Calculations on the reaction Nb-O + HF → Nb-F + H-O of one molecule with one Nb-O bond in amorphous Nb2O5 (at one 1.88 Å bond picked for a low product, with the attacked Nb bonded to 5 O, and the leaving O to 2 Nb at an angle of 99° to the bond) with r2SCAN+rVV10 (remark: this method missed its lab check on reaction energies; a learned potential made the glass; other bonds change too; the search is unsure in glasses with a metal; the molecule splits at another bond first; the attacked bond doesn't fully break) yield an E(product) − E(empty glass) − E(free molecule) of -1.71 eV.
Calculations on the reaction CH3CH(CH3)OH* → CH3C(CH3)OH* + H* on Ru(0001) precovered with 2.0 CH2CHCHCH2 per nm² (1.02 nm² cell) with optB88-vdW//rev-vdW-DF2 (remark: the same calculation in rev-vdW-DF2 missed its lab check on clean surfaces' barriers; any barrier to entering the layer is left out) yield an energy of the activated complex relative to the reactant in the gas phase of 0.19 eV.
With PBEsol, we obtain for an isolated Bi adatom on Al(110) (remark: the same calculation in r2SCAN+rVV10 missed its lab check on metal adatoms) an adsorption energy referenced to the isolated gas-phase atom (negative if bound) of -3.752 eV.
With LAK on r2SCAN geometries, we obtain for a hydroxyl's O at interstitial H (charge +1) in amorphous In-Ga-Zn oxide (In:Ga:Zn = 3:2:1) (remark: such values missed their lab check; a learned potential made the glass; some sites include a lasting rearrangement of the glass) a 8-site mean of the magnitude of C_Q = eQV_zz/h for O-17 bound to 2 In and 1 Ga of 5.47 MHz, a 4-site mean of the magnitude of C_Q = eQV_zz/h for O-17 bound to 2 In and 1 Zn of 5.42 MHz and a 5-site mean of the magnitude of C_Q = eQV_zz/h for O-17 bound to 1 In and 1 Ga of 5.65 MHz.
Calculations on a Ga atom (bonded to 5 O; 2.55 Å from the defect) at interstitial H (charge -1; as a hydroxyl; nearest metals Ga at 2.6 Å, Ga at 2.6 Å, Ga at 2.8 Å, Ga at 3.4 Å and Zn at 3.4 Å) in non-crystalline In–Ga–Zn oxide with [In]:[Ga]:[Zn] = 2:3:1 with r2SCAN (remark: such values missed their lab check; a learned potential made the glass; it may ionize in a larger cell; metals trap two of the electrons, and in HSE06 such forms are almost never as stable as charge +1) yield a C_Q (e²qQ/h) of ⁷¹Ga of 8.0 MHz and an EFG asymmetry parameter η of 0.88.
With r2SCAN on HSE06 geometries, we obtain for S on Si's site next to interstitial Ni in diamond cubic Si (Fd-3m) (charge +1, spin 1/2, about C1 symmetry, nucleus: Ni with 1 S at 2.22 Å and 5 Si at 2.28 to 2.57 Å, part of the defect and with the most spin) a ∫(ρ↑ − ρ↓) dV over the atom's Voronoi cell of 0.190 electrons.
With LAK on r2SCAN geometries, we obtain for an H atom (neighbours Zn at 1.76 Å (which has 3 O), In at 1.91 Å (5 O), In at 2.01 Å (5 O); nearest O at 2.49 and 2.57 Å) at an O vacancy with one H 3.6 Å away (charge -1; as H on metal; the missing O was bonded to 2 In and 1 Zn; the metals nearest to the vacant site are In at 1.6 Å, In at 2.1 Å, In at 2.2 Å, Zn at 2.6 Å and Zn at 3.1 Å) in non-crystalline In–Ga–Zn oxide with [In]:[Ga]:[Zn] = 3:1:1 (remark: such values missed their lab check, which had only other elements; a learned potential made the glass; it may ionize in a larger cell; metals trap two of the electrons, and in HSE06 such forms are almost never as stable as charge +1) a nuclear quadrupole coupling constant C_Q of ²H of -0.049 MHz and an EFG asymmetry parameter η of 0.14.
Calculations on the reaction Al(tfac)* + F* + Htfac(g) → Al(tfac)2* + HF(g) (tfac = trifluoroacetylacetonate) at a top Al atom (originally bonded to 6 F) on sixfold-coordinated site on the α-AlF3 (01-12) surface (1.92 nm² supercell) with rev-vdW-DF2//r2SCAN+rVV10 (remark: not checked against measurements; a state may be metastable) yield a reaction energy of the ligand uptake step of 0.28 eV.
Calculations on a surface Hf atom (bonded to 5 F and 2 O, and to Cl of the adsorbate; 1.1 Å below the adsorbate-free surface's top heavy atom) beside intact adsorbed AlCl3 on fluorinated (-111) face of monoclinic-phase HfO2 carrying 18.3 fluorine atoms per square nanometer (at a coverage of 0.76/nm²) with r2SCAN on r2SCAN+rVV10 geometries (remark: the surface is metastable, as it has a lower form; a bond of the surface opens; less sure, as electrons probably drifted into a level that the hole pulls down) yield a Hf Bader charge (core-hole state, incl. hole charge) of 2.90 e.
With rev-vdW-DF2, we obtain for Al(C2H5)I/D0_23-ZrAl3(110) (Al-terminated) (remark: some starts fell apart, so it may be short-lived) an Al–I bond length in the adsorbate of 2.91 Å.
Calculations on Li solute atom at the [1-10]-axis Σ3 symmetric tilt CSL boundary on the (111) plane of bcc Mo (replacing the least crowded molybdenum atom, one solute atom for every 0.69 nm²) with r2SCAN (remark: this method missed its lab check) yield an energy change on moving the solute from a substitutional site in bulk Mo to the segregation site of -0.43 eV.
Calculations on niobium disilicide (P6222, #180) (C40 phase, under uniaxial tensile stress along [10-10]) with r2SCAN yield a stored elastic energy at 15% elongation of 224.4 meV/atom, a stored elastic energy at 17.5% elongation of 280.3 meV/atom and a stored elastic energy at 20% elongation of 330.9 meV/atom.
With HSE06, we obtain for a calcium–germanium defect pair (Ca_Al–Ge_Al) in corundum (alumina) (charge -1, spin 1/2, about C3 symmetry, nucleus: Al with 6 O at 1.82 to 1.99 Å, 2.83 Å from the atom with the most spin, mean of 3 alike) (remark: this charge is never the stable one; the isotropic part lacks core polarization) an isotropic hyperfine parameter a for ²⁷Al of -4.20 MHz and a ²⁷Al anisotropic hyperfine constant b (A∥ = a + 2b) of 0.48 MHz.
With HSE06, we obtain for O on P's site next to Te on P's site in zinc-blende GaP (F-43m) (charge +1, spin 1/2, about C1 symmetry, nucleus: Ga with 4 P at 2.36 Å, 3.87 Å from the atom with the most spin, the higher in isotropic coupling's size of 2 such) (remark: this charge is never the stable one; the isotropic part lacks core polarization) a smallest-magnitude principal value of the ⁶⁹Ga hyperfine tensor of 104 MHz, a middle principal value of A(⁶⁹Ga) by magnitude of 106 MHz and a principal value of A(⁶⁹Ga) with the greatest magnitude of 120 MHz.
With ωB97X-D3(BJ), we obtain for the gas-phase protolysis Ti(N(CH3)2)3Cp + CH3OH → Ti(N(CH3)2)2(CH3O)Cp + HN(CH3)2 a ΔrS(298 K, 1 bar) of 4.7 J/(mol K) and a zero-point vibrational energy contribution to the heat of reaction of 2.9 kJ mol⁻¹.
Calculations on an N vacancy near the interface of Si3N4 on the polar faces of Al0.25Ga0.75N (1.5 Å into the amorphous Si3N4 from interface 1, the metal face, (0001), of Al0.25Ga0.75N against Si3N4, total charge +1, reaction: the N vacancy + H2 → 2 H on its cations) with r2SCAN + harmonic transition-state theory (remark: one path at one site in one model; the bonds that change differ from those named; only H's modes are counted; no tunnelling; not checked against measurements) yield a forward H/D kinetic isotope effect at 125 °C of 2.7, a forward H/D kinetic isotope effect at 400 °C of 2.2, a ratio of reverse rate constants for H and D, kr(H)/kr(D), at 125 °C of 2.1 and a ratio of reverse rate constants for H and D, kr(H)/kr(D), at 400 °C of 1.7.
Calculations on vanadium nitride (Fm-3m, #225) (fully relaxed (111)[11-2] shear deformation) with r2SCAN (remark: in r2SCAN the structure is unstable, or nearly so, even before it's strained) yield a length of the most stretched V–N bond at 59.5% shear strain of 2.560 Å.
Calculations on an O atom (bonded to C; one of 2 alike) of intact adsorbed W(CO)6 on clean (100) facet of the cubic polymorph of TaN (distorted structure) (at a coverage of 0.65/nm²) with PBEsol ΔSCF on r2SCAN+rVV10 geometries (remark: its lab check passed, but had no case like this; the thin slab distorts; the surface is metastable, as it has a lower form; a lower magnetic state wasn't used; the slab is probably too thin, so it may be 0.4 eV off; a charge-transfer final state, so the main line may lie higher) yield an O 1s BE (vs. EF, one-point calibration to experiment) of 532.86 eV.
Calculations on Mn interstitial in a-InGaZnO4 (EF halfway between the valence and conduction band edges) with DD-PBE0 on r2SCAN geometries (remark: not checked against measurements; a learned potential made the glass) yield an equilibrium charge state of 3 e.
With r2SCAN molecular dynamics, we obtain for one impact of a neutral 25 eV Xe atom on (100) face of Si0.5Ge0.5 with a dimer reconstruction of 2×1 periodicity and one chemisorbed chlorine per dimer atom (perpendicular incidence, target point 0.1 Å from the highest Si, line 0.64 Å from Cl lying 1.9 Å above the top and 0.10 Å from Si lying at the top, substrate at 0 K, depth zero at the host's highest atom and negative above it) (remark: one trajectory, not a mean) a ΔPE at 1.3 fs of -0.02 eV, a ΔPE at 11.6 fs of 0.03 eV, a ΔPE at 22.3 fs of 0.58 eV, a ΔPE at 33.4 fs of 3.45 eV, a ΔPE at 43.3 fs of 6.74 eV and a ΔPE at 46.2 fs of 6.72 eV.
With RPBE//rev-vdW-DF2, we obtain for the reaction Co(acac)3* → Co(CH3C(O)CHC(CH2)O)(acac)2* + H* on Co/Si-terminated CoSi(100) precovered with 2.6 CH3 per nm² (1.56 nm² cell, acac: acetylacetonate) (remark: the reactant is unbound in this method, so this means little) a reaction barrier measured from the adsorbed reactant of 1.00 eV.
With PBEsol on rescaled r2SCAN geometries, we obtain for a freestanding (11-20) thin film (t = 0.4 nm) of Ni2Al3 (P-3m1, #164) (2 atomic layers thick, [1-100] transport direction, T = 300 K) (remark: not checked against measurements) a ballistic Landauer conductance per unit width at μ − EF = -0.2 eV of 6.44 G₀/nm, a ballistic Landauer conductance per unit width at μ − EF = -0.1 eV of 6.59 G₀/nm, a ballistic Landauer conductance per unit width at μ − EF = +0.1 eV of 5.35 G₀/nm and a ballistic Landauer conductance per unit width at μ − EF = +0.2 eV of 4.82 G₀/nm.
Calculations on the gas-phase protolysis Ta(CH3O)3(OH)2 + H2O → Ta(CH3O)2(OH)3 + CH3OH with transition-state theory with Eckart tunneling on PBE0-D3(BJ)//ωB97X-D3(BJ) (remark: the same calculation in ωB97M-V missed its lab check on rates; overstated, as the saddle lies below the reactants) yield a log10 k at 100 °C (high-pressure limit, k in cm³ molecule⁻¹ s⁻¹) of -13.3, a log10 k at 200 °C (high-pressure limit, k in cm³ molecule⁻¹ s⁻¹) of -13.5, a log10 k at 300 °C (high-pressure limit, k in cm³ molecule⁻¹ s⁻¹) of -13.6 and a log10 k at 400 °C (high-pressure limit, k in cm³ molecule⁻¹ s⁻¹) of -13.6.
With rev-vdW-DF2, we obtain for an ordered monolayer of the alkyne C12H5F17 (R-C≡CH → RCC* + ½ H2, R = 1H,1H,2H,2H-perfluorodecyl) on (111) face of bare rhodium (coverage 3.22 molecules nm⁻², 2 per surface cell) a n(gauche) for the tail bonds of 0 per cell, an average number of molecule–surface bonds of 5.5 per molecule and an average distance from the adsorbate's C to the surface Rh atoms it is bonded to of 2.13 Å.
Calculations on a calcium–hydrogen defect pair (Ca_Al–H_i) in w-aluminum nitride (charge +1, spin 1/2, about C1 symmetry, nucleus: N with 4 Al at 1.85 to 1.90 Å, 2.82 Å from the atom with the most spin) with HSE06 yield a p contribution to the site's PAW-sphere spin magnetisation of 0.042 electrons.
With ωB97M-V//ωB97X-D3(BJ), we obtain for the gas-phase dissociation BCl2(hmds) → BCl(hmds) + Cl (hmds: bis(trimethylsilyl)amido) (remark: not checked against measurements) a D_0 of 5.06 eV.
Calculations on one Ne atom in non-crystalline MgSiO3 (at one cell's bottleneck, in a ring of 1 Mg, 4 Si and 5 O atoms, centred 1.77 Å from the nearest atom of the undisturbed glass, closest contact Ne to O 2.28 Å) with transition-state theory on r2SCAN+rVV10 (remark: not checked against measurements; a learned potential made the glass; uncertain by an order of magnitude or more; a real film may be far more permeable) yield a log₁₀[P/(mol m⁻¹ s⁻¹ Pa⁻¹)] (that cell, dilute gas, 25 °C) of -43.7, a log₁₀[P/(mol m⁻¹ s⁻¹ Pa⁻¹)] (that cell, dilute gas, 200 °C) of -32.8, a log₁₀[P/(mol m⁻¹ s⁻¹ Pa⁻¹)] (that cell, dilute gas, 400 °C) of -27.3 and a log₁₀[P/(mol m⁻¹ s⁻¹ Pa⁻¹)] (that cell, dilute gas, 900 °C) of -21.6.
With B3LYP-D4/C-PCM, we obtain for the second transition state in the aqueous cleavage of the Si-As bond of SiF3-AsH2 (a cluster model of arsenic-doped silicon) by HF2⁻ (3 further explicit waters, etchant at 1 mol/L, associative path; at this point: Si-F forms and H transfer) a Si(central)–As(leaving) bond length of 2.429 Å, an imaginary frequency magnitude of 115 1/cm, a Si-F distance (forming bond) of 2.393 Å and an attack angle relative to the bond to the leaving group of 83 °.
Calculations on the Si-N cleavage reaction in silicon nitride wet etching by aqueous HF2⁻ (model cluster Si(NH2)2(OH)-NHSiH3) (1 extra explicit H2O, etchant concentration 1 mol/L, stepwise via adduct) with LC-ωPBE-D3(BJ)/SMD//B3LYP-D4 (remark: this method missed its lab check; with so few waters the separated reactants lie too high, so the etchant seems too reactive) yield a relative Gibbs energy of intermediate 3 (adduct, 25 °C, separated reactants = 0) of 48.2 kJ mol⁻¹, a free energy of the Si–N bond-breaking transition state TS4 relative to the isolated reactants at 25 °C of 53.6 kJ mol⁻¹ and a ΔG of the product complex vs. separated reactants (25 °C) of -22.7 kJ mol⁻¹.
Calculations on gaseous MoCl5(NMe3) (name: pentachloro(trimethylamine)molybdenum) with G0W0@ωB97X-D3(BJ)//ωB97X-D3(BJ) (remark: not checked against measurements) yield a BE of occupied level 1 (levels counted from the highest, degeneracies grouped) of 9.0 eV, a BE of occupied level 2 (levels counted from the highest, degeneracies grouped) of 10.4 eV, a BE of occupied level 3 (levels counted from the highest, degeneracies grouped) of 10.8 eV, a BE of occupied level 4 (levels counted from the highest, degeneracies grouped) of 10.9 eV, a BE of occupied level 5 (levels counted from the highest, degeneracies grouped) of 11.0 eV and a BE of occupied level 6 (levels counted from the highest, degeneracies grouped) of 11.2 eV.
Calculations on an O atom (bonded to 2 Si at 1.62 to 1.64 Å with an angle of 136°; 2.7 Å from the defect's centre; 0.1 Å into the Si from the interface) at interstitial O (charge 0; 0.5 Å into the Si from the interface) in a stack of Si4O5N2 on (001)-oriented Si with r2SCAN ΔSCF on HSE06 geometries (remark: atoms' shifts narrowly missed their lab check; one small model of the interface; includes this model's interface dipole) yield an O 1s binding energy shift relative to the average inside the defect-free amorphous Si4O5N2 of -0.85 eV.
Calculations on a single Zn adatom on Ge(100)-(2×1), with one H on each dimer atom with rev-vdW-DF2 (remark: the same calculation in r2SCAN+rVV10 missed its lab check on metal adatoms) yield an adsorption energy referenced to the isolated gas-phase atom (negative if bound) of -0.187 eV.